Simulation summary

At the r2SCAN level, a neutral vacant hafnium site in hafnium titanium aluminum nitride (HfTi2AlN) (Cmcm, #63) (cell size N_atoms = 30) shows a density of states within about 0.4 eV of the Fermi energy of 0.604 states/eV per atom.

According to optB88-vdW, Ge substituting for Si (site 1 of 2) in CaLaAgSi3 (Fmmm) (1 in 12) has a density of states within about 0.4 eV of the Fermi energy of 0.353 states/eV per atom.

At the r2SCAN level, an indium-on-yttrium substitution (next to 2 B and 4 Se) in Y5BSe4 (I4/m, #87) (1/15 substitution) shows a density of states within about 0.4 eV of the Fermi energy of 0.376 states/eV per atom.

According to r2SCAN, the neutral hydrogen interstitial in intermetallic YPt2Cu (P4/mmm, #123) (cell size N_atoms = 32) has a density of states within about 0.4 eV of the Fermi energy of 0.191 states/eV per atom.

According to LDA, a germanium-on-aluminum substitution (12-fold site) in intermetallic YCoAl5 (P4/mmm, #123) (1/20 substitution) (remark: doubtful: the k-mesh, or the interpolation on it, may be too coarse) has a density of states within about 0.4 eV of the Fermi energy of 0.343 states/eV per atom.

At the rMS-RPBEl level, a tin-on-gallium substitution in intermetallic Ca2Cu3Ga2 (C2/m, #12) (1/8 substitution) shows a density of states within about 0.4 eV of the Fermi energy of 0.436 states/eV per atom.

At the HSE06 level, Ba2Ga3Si (Fmmm) shows a density of states within about 0.4 eV of the Fermi energy of 0.339 states/eV per atom.

According to r2SCAN, a copper-on-silver substitution (next to 2 Ag and 10 Au) in intermetallic Au13Ag3 (Amm2, #38) (1/6 substitution) (remark: doubtful) has a density of states within about 0.4 eV of the Fermi energy of 0.255 states/eV per atom.

According to GAM, a gallium-on-magnesium substitution (site 2 of 5) in intermetallic Mg14InSn (P4/mmm, #123) (1/28 substitution) has a density of states within about 0.4 eV of the Fermi energy of 0.409 states/eV per atom.

According to r²SCAN+SOC, Cd substituting for Ga in RuPdGaAl (Pmmm) (1 in 8) has a density of states within about 0.4 eV of the Fermi energy of 0.256 states/eV per atom.

According to PBEsol, RuCo3 (P-6m2) has a density of states within about 0.4 eV of the Fermi energy of 1.138 states/eV per atom, a spin polarization near E_F of -13.48 % and a highest spin magnetic moment among all atomic sites of 1.658 Bohr magnetons.

According to PBEsol, a bismuth-on-arsenic substitution (8-fold site) in vanadium arsenide (V3As2) (P4/m, #83) (1/16 substitution) has a density of states within about 0.4 eV of the Fermi energy of 0.836 states/eV per atom, a spin polarization near E_F of 4.33 %, a net spin magnetisation per cell of 2.237 Bohr magnetons and a highest spin magnetic moment among all atomic sites of 0.807 Bohr magnetons.

At the HSE06 level, MoTa3As3P (Cm, #8) shows a density of states within about 0.4 eV of the Fermi energy of 0.312 states/eV per atom.

According to HISS, neutral antisite aluminum on the europium sublattice in europium aluminum germanide (EuAl2Ge2) (P-3m1, #164) (cell size N_atoms = 30) has a density of states within about 0.4 eV of the Fermi energy of 0.119 states/eV per atom, a spin polarization near E_F of 17.38 %, a net spin magnetisation per cell of 35.34 Bohr magnetons and a highest spin magnetic moment among all atomic sites of 6.962 Bohr magnetons.

At the r2SCAN level, a calcium-on-lutetium substitution in intermetallic LuCuIn (P31m, #157) (1/9 substitution) shows a density of states within about 0.4 eV of the Fermi energy of 0.390 states/eV per atom.

At the SOGGA level, an aluminum-on-germanium substitution (4-fold site) in strontium scandium iridium germanide (Sr2ScIr4Ge3) (P-4m2, #115) (1/12 substitution) shows a density of states within about 0.4 eV of the Fermi energy of 0.406 states/eV per atom.